Simulation summary

Q: What does r2SCAN+rVV10 with HSE06 band edges give for M'-GdTaO₄(010) contacted by bcc Nb(110) (remark: this method failed a lab check: a barrier's change between two metals on one substrate; 4f levels left out)?
A: The barrier height ΦBn is 1.35 eV and the barrier height ΦBp is 4.26 eV.

Task: estimate the r2SCAN+rVV10 with HSE06 band edges result for the cubic SrS(100)/tetragonal CdZnTe₂(100) [zincblende (110)] interface.
Answer: hole barrier from the film into the substrate -1.15 eV and electron barrier from the substrate into the film 0.739 eV

Task: estimate the r2SCAN+rVV10 with HSE06 band edges result for the monoclinic Ta₂O₅(100)/rhombohedral MgB₉N(0001) interface.
Answer: hole barrier from the film into the substrate -2.50 eV and electron barrier from the substrate into the film -0.165 eV

Task: estimate the r2SCAN+rVV10 result for cubic Ge(110) grown on cubic Mg₃NF₃(100), fit 2.
Answer: interface separation energy 0.484 J/m², shortest interatomic distance across the interface 2.05 Å and interfacial dipole shift 1.79 eV

Q: What does r2SCAN+rVV10 with HSE06 band edges give for hexagonal CaAgP(10-10) contacted by cubic Nb₃Pt(111) (remark: this method failed a lab check: a barrier's change between two metals on one substrate)?
A: The barrier height ΦBn is -0.0995 eV and the barrier height ΦBp is 0.241 eV.

Task: estimate the r2SCAN+rVV10 with HSE06 band edges result for the orthorhombic LiC(011)/rhombohedral RhF₃(01-12) interface.
Answer: hole barrier from the film into the substrate -0.110 eV and electron barrier from the substrate into the film 1.33 eV

Q: What does r2SCAN+rVV10 give for trigonal MgBe₂N₂(0001) grown on Ruddlesden-Popper Ba₂ZrS₄(001)?
A: The interface separation energy is 0.481 J/m², the shortest interatomic distance across the interface is 2.34 Å and the interfacial dipole shift is 0.353 eV.

Q: What does r2SCAN+rVV10 with HSE06 band edges give for the tetragonal LaCuOS(102)/cubic GaAs(110) interface?
A: The hole barrier from the film into the substrate is -0.428 eV and the electron barrier from the substrate into the film is 1.12 eV.

Task: estimate the r2SCAN+rVV10 result for fcc Pd(100) grown on tetragonal BaZrN₂(001).
Answer: shortest interatomic distance across the interface 2.10 Å and interfacial dipole shift 3.57 eV

Q: What does r2SCAN+rVV10 give for tetragonal TiAlN₂(001) [rock salt (100)] grown on antifluorite Mg₂Si(111)?
A: The shortest interatomic distance across the interface is 2.24 Å and the interfacial dipole shift is -1.09 eV.

Q: What does r2SCAN+rVV10 give for hexagonal NbN(10-10) grown on bcc V(100)?
A: The interface separation energy is 5.25 J/m², the shortest interatomic distance across the interface is 1.86 Å and the Φ(film) − Φ(substrate) is 1.59 eV.

Q: What does r2SCAN+rVV10 give for rhombohedral SrCN₂(01-12) grown on tetragonal PbTiO₃(100)?
A: The interface separation energy is 1.42 J/m², the shortest interatomic distance across the interface is 2.11 Å and the interfacial dipole shift is -0.873 eV.

Task: estimate the r2SCAN+rVV10 result for monoclinic V₂O₅(001) grown on InSe(0001) (P6₃/mmc).
Answer: interface separation energy 0.227 J/m², shortest interatomic distance across the interface 3.02 Å and interfacial dipole shift 1.62 eV

Task: estimate the r2SCAN+rVV10 result for Pm-3m NbRh3(110) on Cc Cu2GeSe3(010) (remark: this method failed a lab check: work of separation).
Answer: interface separation energy 3.45 J/m²

Task: estimate the r2SCAN+rVV10 result for tetragonal BaNb₄O₆(001) grown on cubic ZnSe(100), fit 2 (remark: this method failed a lab check: work of separation).
Answer: interface separation energy 1.06 J/m²

Task: estimate the r2SCAN+rVV10 with HSE06 band edges result for monolayer Bi₂Te₂Se stacked on monolayer GaSe (remark: this method failed a lab check: barrier for holes).
Answer: hole barrier from the bottom layer into the top layer -0.707 eV